| formula | symmetry | case | method | frequency of the lowest Γ-point optical mode (negative values denote imaginary frequencies) [cm⁻¹] |
|---|---|---|---|---|
| anatase hafnia | I4_1/amd, #141 | at 6 GPa | PET-OMAD-S (machine-learned potential) | 111.2 |